{"formula": "ordered Sn₀.₅Ge₀.₅S₂", "sg": "I4₁/a", "case": "two-dimensional (2D) nanosheet, number of layers: 1", "xc": "PBE+D3(BJ)", "remark": "doubtful", "hole mass (harmonic mean over directions) [m_e]": 0.746}
{"formula": "In₂NCl", "sg": "Pmn2₁", "xc": "LDA", "hole mass (harmonic mean over directions) [m_e]": 0.590}
{"formula": "WMoS2Se2", "sg": "Pm", "case": "sheet, 1 layer", "xc": "r2SCAN+D3(BJ)", "hole mass (harmonic mean over directions) [m_e]": 0.491}
{"formula": "NaLiTa₂O₆", "sg": "R3", "xc": "GGA-PBEsol", "remark": "doubtful", "hole mass (harmonic mean over directions) [m_e]": 2.602}
{"formula": "Li2CdCl4", "sg": "Fd-3m", "xc": "SCAN", "remark": "doubtful", "hole mass (harmonic mean over directions) [m_e]": 1.122}
{"formula": "GaAl₃As₃Sb", "sg": "Cm", "xc": "GGA-PBEsol", "hole mass (harmonic mean over directions) [m_e]": 0.186}
{"formula": "rhombohedral tungsten disulfide", "case": "two-dimensional (2D) nanosheet, 3-layer slab", "xc": "PBE+D3(BJ)", "hole mass (harmonic mean over directions) [m_e]": 0.686}
{"formula": "W₂Mo₂SeSTe₆", "sg": "Cm", "xc": "SCAN", "hole mass (harmonic mean over directions) [m_e]": 0.576}
{"formula": "In₂Ga₂S₃Te", "sg": "Cm", "xc": "PBE+D3(BJ)", "hole mass (harmonic mean over directions) [m_e]": 0.330}
{"formula": "Na₃S₂O", "sg": "P3", "xc": "r²SCAN", "remark": "doubtful", "hole mass (harmonic mean over directions) [m_e]": 1.869}
{"formula": "WSSe", "sg": "R3m", "case": "sheet, 1 layer", "xc": "PBE+D3(BJ)", "hole mass (harmonic mean over directions) [m_e]": 0.470}
{"formula": "NbCoPb", "sg": "F-43m", "xc": "GGA-PBE", "remark": "doubtful", "hole mass (harmonic mean over directions) [m_e]": 0.595}